DFT results

crystal & theory & C-N distance in the transition state (breaking bond) [Å] & magnitude of the transition state's imaginary frequency (rigid slab) [cm-1] & net Bader charge on the adsorbate in the transition state [e] & zero-point correction to the forward barrier [eV] \\
\hline
splitting of CH2C(CH2)NCHCH* into CH2C(CH2)N* and C2H2* on the (010) face of NiSi terminated by nickel and silicon (b the shortest axis, c the longest) & rev-vdW-DF2 & 2.08 & 247 & -2.81 & -0.07 \\
CH3N(C)CH(O)CHN(C)CH3* dissociation into CH3N(C)CHCHO* and CH3NC* on Co(0001) & rev-vdW-DF2 & 1.82 & 384 & -1.25 & -0.07 \\